Relaxed structures from a DFT study of these cases:
- the reaction Li* + F* + CH3SH(g) → Li(SCH3)* + HF(g) at a top Li atom (originally bonded to 5 F) on LiF(100)
- the reaction Li(SCH3)* → Li vacancy + Li(SCH3)(g) at a top Li atom (originally bonded to 5 F) on LiF(100)
- the reaction Li* + F* → Li vacancy + LiF(g) at a top Li atom (originally bonded to 5 F) on LiF(100)
- the reaction Li* + F* + CH3SH(g) → Li vacancy + Li(SCH3)(g) + HF(g) at a top Li atom (originally bonded to 5 F) on LiF(100)
- the etch reaction LiF(s) + CH3SH(g) → Li(SCH3)(g) + HF(g) of bulk LiF (Fm-3m)
- a top Li atom (originally bonded to 5 F) carrying 1 SCH3 (the surface has 1 F fewer) on LiF(100)

They can include metastable forms and reference structures, such as a clean host or a free molecule. Learned potentials proposed many of the starting structures, and made any amorphous part.

A slab (1 C, 74 F, 3 H, 75 Li and 1 S atoms), relaxed in r2SCAN+rVV10 with the first 60 atoms held:
154
Lattice="11.5842 0 0 -5.4514 10.2214 0 0 0 27.5" pbc="T T F"
F 0 0 6
F 2.726 0.682 6
F 5.452 1.363 6
F 8.177 2.044 6
F -0.681 2.726 6
F 2.045 3.407 6
F 4.77 4.088 6
F 7.496 4.77 6
F -1.363 5.451 6
F 1.363 6.133 6
F 4.089 6.814 6
F 6.814 7.496 6
F -2.044 8.177 6
F 0.682 8.859 6
F 3.407 9.54 6
Li 7.155 0.34 6.057
Li 9.881 1.022 6.057
Li 1.022 1.703 6.057
Li 3.748 2.385 6.057
Li 6.473 3.066 6.057
Li 9.199 3.748 6.058
Li 0.341 4.429 6.057
Li 3.066 5.111 6.057
Li 5.792 5.792 6.057
Li -3.066 6.473 6.057
Li -0.341 7.155 6.058
Li 2.385 7.836 6.057
Li 5.111 8.518 6.057
Li -3.748 9.199 6.057
Li -1.022 9.881 6.058
Li 0 0 7.998
F 7.155 0.341 8.009
Li 2.725 0.681 7.998
F 9.881 1.022 8.008
Li 5.451 1.363 7.999
F 1.023 1.704 8.008
Li 8.177 2.044 7.998
F 3.748 2.385 8.009
Li -0.682 2.725 7.998
F 6.474 3.067 8.008
Li 2.044 3.407 7.998
F 9.2 3.748 8.008
Li 4.77 4.088 7.998
F 0.341 4.429 8.008
Li 7.495 4.77 7.998
F 3.067 5.111 8.009
Li -1.363 5.451 7.998
F 5.793 5.792 8.008
Li 1.363 6.133 7.998
F -3.066 6.474 8.008
Li 4.088 6.814 7.998
F -0.34 7.155 8.008
Li 6.814 7.495 7.998
F 2.385 7.837 8.009
Li -2.045 8.177 7.998
F 5.111 8.518 8.008
Li 0.681 8.858 7.998
F -3.747 9.199 8.008
Li 3.407 9.54 7.998
F -1.022 9.881 8.008
Li 7.159 0.34 9.995
F 2.724 0.683 9.985
Li 9.881 1.022 9.996
F 5.453 1.363 9.988
Li 1.022 1.703 9.992
F 8.179 2.043 9.986
Li 3.751 2.384 9.993
F -0.679 2.725 9.985
Li 6.472 3.066 9.994
F 2.048 3.414 9.995
Li 9.199 3.748 9.99
F 4.768 4.098 10.001
Li 0.34 4.431 9.994
F 7.488 4.775 9.996
Li 3.061 5.102 9.994
F -1.362 5.452 9.987
Li 5.799 5.788 9.996
F 1.373 6.136 10
Li -3.07 6.477 9.996
F 4.09 6.815 9.991
Li -0.34 7.153 9.994
F 6.802 7.495 10.004
Li 2.379 7.841 9.996
F -2.046 8.178 9.986
Li 5.116 8.526 9.997
F 0.69 8.853 9.996
Li -3.747 9.199 9.996
F 3.412 9.528 10.003
Li -1.021 9.88 9.991
F 6.129 10.214 9.998
Li 4.088 6.812 11.895
Li 0.005 0.007 11.994
F 7.155 0.338 11.966
Li 2.728 0.682 11.98
F 9.891 1.03 11.966
Li 5.455 1.358 11.979
F 1.025 1.708 11.97
Li 8.18 2.046 11.977
F 3.744 2.38 11.966
Li -0.681 2.729 11.981
F 6.48 3.066 11.965
Li 2.039 3.399 11.985
F 9.199 3.749 11.964
Li 4.774 4.086 12.016
F 0.339 4.424 11.966
Li 7.494 4.772 11.993
F 3.079 5.13 12.019
Li -1.368 5.451 11.978
F 5.762 5.805 12.034
Li 1.359 6.136 12.017
F -3.068 6.472 11.966
F -0.344 7.16 11.965
Li 6.806 7.499 12.023
F 2.411 7.816 12.034
Li -2.045 8.18 11.978
F 5.095 8.493 12.045
Li 0.684 8.858 11.992
F -3.745 9.212 11.967
Li 3.415 9.534 12.022
F -1.021 9.88 11.963
Li 7.166 0.358 13.922
Li 9.866 1.067 13.922
Li 1.03 1.713 13.93
Li 3.767 2.351 13.918
Li 6.476 3.037 13.918
Li 9.193 3.757 13.924
Li 0.304 4.429 13.92
Li -3.054 6.491 13.922
Li -0.366 7.144 13.919
F 6.874 7.535 13.948
Li -3.705 9.207 13.921
F 3.414 9.612 13.949
Li -1.012 9.878 13.922
F 0.033 0.054 13.995
F 2.744 0.679 13.976
F 5.464 1.341 13.97
F 8.173 2.062 13.972
F -0.692 2.741 13.977
F 2.03 3.382 13.987
F 4.784 4.002 13.963
F 7.516 4.758 13.989
Li 3.005 5.004 13.969
F -1.387 5.452 13.973
F 1.28 6.106 13.963
F -2.026 8.182 13.972
F 0.662 8.87 13.989
Li 5.901 5.717 14.055
Li 2.27 7.895 14.053
Li 5.211 8.689 14.079
S 4.098 6.826 15.245
H 3.843 4.716 16.431
H 2.333 5.657 16.447
C 3.419 5.716 16.528
H 3.672 6.104 17.514

A molecule (1 C, 3 H, 1 Li and 1 S atoms), relaxed in r2SCAN+rVV10:
6
pbc="F F F"
Li 2.291 -0.386 1.22
S 0.652 -1.165 0.066
C -0.54 0.185 -0.263
H -1.366 -0.22 -0.847
H -0.95 0.594 0.66
H -0.087 0.993 -0.837
